{"formula": "SnCa₂SbO₆", "sg": "P2₁/m, monoclinic", "xc": "r2SCAN", "average Bader volume of Ca [Å3]": 11.8, "average Bader volume of Sn [Å3]": 10.2, "average Bader volume of Sb [Å3]": 11.4, "average Bader volume of O [Å3]": 13.9}
{"formula": "W₃Te₂Se₂S₂", "sg": "P3m1, trigonal", "xc": "r2SCAN+rVV10", "average Bader volume of W [Å3]": 14.6, "average Bader volume of Te [Å3]": 28.8, "average Bader volume of Se [Å3]": 25.6, "average Bader volume of S [Å3]": 22.3}
{"formula": "RuFeP", "sg": "Pnma, orthorhombic", "xc": "r2SCAN", "average Bader volume of Fe [Å3]": 9.3, "average Bader volume of Ru [Å3]": 13.8, "average Bader volume of P [Å3]": 12.3}
{"formula": "Zn₄MgSe₅", "sg": "P3m1, trigonal", "xc": "r2SCAN", "average Bader volume of Mg [Å3]": 6.6, "average Bader volume of Zn [Å3]": 14.8, "average Bader volume of Se [Å3]": 33.8}